reaction MoO2(acac)2* + H* → MoO2(acac)* + Hacac* on Mo(321), Hacac: acetylacetone (enol), acac: acetylacetonate / RPBE//rev-vdW-DF2 (remark: a lower path, on which other bonds change too, may exist; the barrier may be far too high, as the path may not begin at the reactant's lowest pose; only an estimate, as no saddle converged) / E_act vs. separately adsorbed reactants: 1.56 eV
P42/nmc tetragonal ZrO₂, Sc on 12.5% of cation sites, compensating O vacancies on 3.12% of O sites, epitaxially strained to the (001) plane of the polar phase at -2% biaxial strain, in its own lowest-energy orientation, single Zr₂₈Sc₄O₆₂ SQS / r²SCAN+rVV10 (remark: not checked against measurements) / min(apc, bpc, cpc): 4.963 angstrom / length of the middle pseudocubic axis: 5.127 angstrom / length of the longest pseudocubic cell edge: 5.170 angstrom
amorphous Ga2O3, Ga atom (bonded to 5 O; 3.88 Å from the defect) at an O vacancy holding one H (charge +1; as H on metal; the missing O was bonded to 3 Ga; nearest metals Ga at 1.6 Å, Ga at 2.8 Å, Ga at 3.0 Å, Ga at 3.1 Å and Ga at 3.3 Å) / HSE06 on r²SCAN geometries (remark: such values missed their lab check; a learned potential made the glass) / ⁷¹Ga QCC (C_Q): -7.7 MHz
4H-SiC (P63mc), Zn on Si's site, on the hexagonal site of Si, net spin 3 μB at charge +1 and 2 μB at charge 0 / HSE06 (remark: the spin is unsure) / ΔQ (+1/0): 0.91 amu^½ Å / largest atom displacement on changing charge state, +1/0: 0.08 angstrom
unsupported (101) nanosheet comprising 6 cationic layers of t-Hf₀.₅Zr₀.₅O₂ (P42/nmc), indexed on a 3.6 × 3.6 × 5.2 Å cell, Hf and Zr in alternate planes, with 2 H2O taken up on each face, doped with 1 Ti for Hf per 45 Å² cell, dopants in the middle layers / r²SCAN+rVV10 (remark: not checked against measurements; the doped film is only metastable) / average effective coordination number of Ti: 4.3 / mean distance from Ti to its bonded neighbours: 1.911 angstrom / average atoms-in-molecules (AIM) charge on titanium: 2.32 e / bond-vector change averaged over bonds far from the dopants: 0.04 angstrom
a single Ta adatom at an A step (with a square microfacet) of Cu(111) / transition-state theory on r²SCAN+rVV10 (remark: this method missed its lab check on barriers; the adatom is metastable, as it's lower once it enters or rearranges the surface; functionals disagree on its spin) / rate constant k(25 °C) per path for terrace hops: 7.5e+10 s⁻¹
hydroxyl-terminated monoclinic HfO₂(-111) with 2.3 terminal and 2.3 bridged OH per nm², band of the Hf-O stretch of OH bonded to two Hf (mixed with the bend of OH bonded to two Hf; the higher in wavenumber of 2 such; one mode per cell) at the reacting site before the step O-H* + O-HfCl3* → (O)2HfCl2* + HCl (earlier: HfCl4 binds at O-H and loses Cl as HCl), 1.3 nm² per periodic cell / rev-vdW-DF2 (remark: such values missed their lab check in r2SCAN+rVV10; less sure, as it couples to atoms that were held) / harmonic vibrational frequency: 592 cm⁻¹
reaction Zr(N(CH3)2)* + H* → Zr* + HN(CH3)2* on Al-terminated D023-ZrAl3(110) / harmonic transition-state theory on r²SCAN+rVV10//rev-vdW-DF2 (remark: the same calculation in rev-vdW-DF2 missed its lab check on barriers) / common logarithm of the rate constant of the forward reaction in s⁻¹ per site, at 200 °C and unit coverages: -11.8 / common logarithm of the rate constant of the forward reaction in s⁻¹ per site, at 300 °C and unit coverages: -7.6 / common logarithm of the rate constant of the forward reaction in s⁻¹ per site, at 400 °C and unit coverages: -4.7 / log10 of the site-normalized backward rate constant in s⁻¹ at unit coverages, 300 °C: -0.1